We ran PBEsol on a neutral vacancy on the yttrium sublattice in MgY2Ge2 (P4/mbm, #127) (30-atom supercell, referenced to the pure elements) and found that its formation energy is 3.8 eV.
When a sheet of PtS2 is calculated with revPBE, the IP is 6.1 eV.
When HfSnS4 (P2/m, #10) is calculated with PET-OMat-S+D3(BJ) (machine-learned potential), the atomic volume is 22 Å^3/atom.
We ran PBE on carbon replacing nitrogen in Al3NP2 (C222, #21) (1/4 substitution) (remark: doubtful: it includes the strain energy of another functional's geometry) and found that its substitution energy E_sub is 2.6 eV.
We ran AM05 on the (110) surface of YScN2 (P4/mmm) (7.0 Å film) and found that its IP is 2.8 eV.
We ran PBEsol on a sheet of TaIrTe4 (Pmn21, #31) (1L) and found that its vacuum work function is 4.3 eV.
When the β-Ag2Te (010) surface (6.6 Å thin film) is calculated with r²SCAN, the EA is 4.3 eV.
When InAl2N2As (P3m1, #156) is calculated with LDA (remark: doubtful: it includes the strain energy of another functional's geometry), the E_form is -0.6 eV per atom.
When ordered Zr0.5Ti0.5C (R-3m, #166) is calculated with LDA, the near-Fermi-level density of states (DOS, window half-width ≈ 0.4 eV) is 0.169 states/eV per atom.
We ran PBE on the M-YNbO4 (110) surface (9.6 Å thin film) and found that its IP is 5.4 eV.
When aluminum replacing germanium in Li2PbGeS4 (I-42m, #121) (1/4 substitution) is calculated with PBEsol, the substitution energy E_sub is -0.5 eV.
When the CdZn2Te3 (100) surface (I-4m2, #119) (8.8 Å thin film) is calculated with PBEsol, the EA is 3.6 eV.
We ran PBE+D3(BJ) on a neutral vacancy on the molybdenum sublattice in ordered Mo0.5W0.5Se2 (P-6m2, #187) (24-atom supercell, referenced to the pure elements) and found that its formation energy is 5.3 eV.
We ran PBE on a (110) film of RuTi (thickness ≈ 9 Å, Nb substituted for the outermost Ti) and found that its near-Fermi-level density of states (DOS, window half-width ≈ 0.2 eV) is 0.616 states/eV per atom.
When silver replacing lithium in LiRuGa2 (Fm-3m, #225) (1/8 substitution) is calculated with PBE, the near-Fermi-level density of states (DOS, window half-width ≈ 0.4 eV) is 0.404 states/eV per atom.
We ran PET-MAD-S 1.6 (machine-learned potential) on ordered NbW0.5Mo0.5 (Cmmm, #65) and found that its Hill shear modulus is 63.63 GPa, its Young's modulus (Voigt–Reuss–Hill average) is 168.4 GPa, its VRH Poisson's ratio is 0.324, its longitudinal acoustic velocity (polycrystalline average) is 4.613 km/s, its transverse acoustic velocity v_T in polycrystalline form is 2.356 km/s and its Debye temperature from elastic wave velocities is 306.5 K.
We ran PBEsol on the ZrRuSi2 (010) surface (Pmc21, #26) (7.1 Å thin film) and found that its vacuum work function is 3.0 eV.
When ordered In0.2Ga0.8As0.8P0.2 (I-4, #82) is calculated with PET-OMat-S+D3(BJ) (machine-learned potential), the transverse acoustic velocity v_T in polycrystalline form is 2.674 km/s and the Debye temperature from elastic wave velocities is 309.6 K.
When tellurium replacing antimony (next to 1 Ga and 3 In) in In2GaAsSb2 (P3m1, #156) (1/8 substitution) is calculated with r²SCAN, the a-axis length is 4.458 Å, the c-axis lattice parameter is 10.91 Å, the avg. dopant–NN distance (4 neighbors) is 2.867 Å and the per-atom volume change ΔV/V_0 is 1.211 %.
When a sheet of β-PbO (Pbcm, #57) (1L) is calculated with PBE+D3(BJ), the IP is 4.7 eV.
We ran PBEsol on a neutral vacancy on the tin sublattice (site 1 of 2) in TiSn3O8 (Cmmm, #65) (simulation box of 24 atoms) (remark: doubtful) and found that its cell spin magnetic moment is 3.999 μB and its largest on-site spin moment is 0.804 μB.
When the monoclinic GaAlO3 (100) surface (6.0 Å thin film) is calculated with MACE-MPA-0 (machine-learned potential), the E_surf is 0.4 J/m^2.
We ran PBEsol on the (11-20) surface of SiGe (P3m1) (3.9 Å film, hydrogen-capped) and found that its IP is 5.0 eV.
We ran vdW-DF2 on a (110) film of NiAg (thickness ≈ 8 Å, Li substituted for the outermost Ag) and found that its net spin moment is 0.2 μ_B/atom.
When the ordered Hf0.5Ti0.5O2 (110) surface (I41/amd, #141) (7.1 Å thin film) is calculated with PBEsol, the E_surf is 1.0 J/m^2.
We ran r2SCAN+rVV10 on GeSb2SeTe3 (R3m, #160) (remark: doubtful) and found that its conduction-band effective mass is 0.13 m_e.
We ran rigid-ion Morse (force field) on the (100) surface of MgCo3O4 (C2/m) (9.5 Å film) (remark: not the ground state) and found that its E_surf is 2.5 J/m^2.
When the ordered Hf0.75Ti0.25O2 (001) surface (Immm, #71) (10.0 Å thin film) is calculated with LDA, the E_surf is 1.3 J/m^2.
When the orthorhombic CsAgCl2 (001) surface (5.8 Å thin film) is calculated with PBE, the IP is 5.5 eV.
We ran PET-OMat-S+D3(BJ) (machine-learned potential) on ordered GaTe0.25Se0.375S0.375 (P3m1, #156) and found that its E_form is -0.5 eV per atom.
We ran r²SCAN on LaFe2Ir2As12 (C2/m, #12) and found that its calculated bandgap energy is 0.0 eV.
When a sheet of Hf2TiSe3Te3 (Cm, #8) (2-layer slab) is calculated with r²SCAN, the near-Fermi-level density of states (DOS, window half-width ≈ 0.2 eV) is 0.196 states/eV per atom.